We ran r2SCAN+rVV10 on an isolated slab with 6 metal-atom layers built from bulk ferroelectric Pca21 Hf<sub>0.5</sub>Zr<sub>0.5</sub>O<sub>2</sub> in the (001) orientation (polar axis c, Hf and Zr in alternate planes, at +3% biaxial strain, bare, faces named by its polarization as cut) (remark: this method missed its lab check; the film left that phase as it relaxed, and what it became depends on the search) and found that its deviation of the cation interplanar spacing d_1,2 from its bulk value (planes indexed from the surface with positive polarization charge) is -12.0 %, its deviation of the cation interplanar spacing d_2,3 from its bulk value (planes indexed from the surface with positive polarization charge) is 11.8 %, its deviation of the cation interplanar spacing d_3,4 from its bulk value (planes indexed from the surface with positive polarization charge) is -10.2 %, its deviation of the cation interplanar spacing d_4,5 from its bulk value (planes indexed from the surface with positive polarization charge) is 11.9 % and its deviation of the cation interplanar spacing d_5,6 from its bulk value (planes indexed from the surface with positive polarization charge) is -12.0 %.
We ran r2SCAN+rVV10 on an antipolar Pbca HfO<sub>2</sub> (100) slab in vacuum (6 cation layers) (NH<sub>3</sub> adsorbed on both surfaces at 1 per 26 Å² each, indexed to lattice parameters 10.0, 5.2 and 5.0 Å) (remark: not checked against measurements) and found that its percentage change from bulk in the separation of cation layers 1 and 2 (labelled from the surface inwards, mean of upper and lower faces) is -1.8 %, its percentage change from bulk in the separation of cation layers 2 and 3 (labelled from the surface inwards, mean of upper and lower faces) is 0.1 % and its percentage change from bulk in the separation of cation layers 3 and 4 (labelled from the surface inwards, mean of upper and lower faces) is -0.1 %.
When a free-standing (110) film of 7 cation layers cut from cubic (Fm-3m) ZrO2 (bare, held to its symmetry) is calculated with r2SCAN+rVV10 (remark: this method missed its lab check; keeps its phase only while its symmetry is held), the percentage change from bulk in the separation of cation layers 1 and 2 (labelled from the surface inwards, mean of upper and lower faces) is -22.2 %, the percentage change from bulk in the separation of cation layers 2 and 3 (labelled from the surface inwards, mean of upper and lower faces) is 13.3 % and the percentage change from bulk in the separation of cation layers 3 and 4 (labelled from the surface inwards, mean of upper and lower faces) is -3.2 %.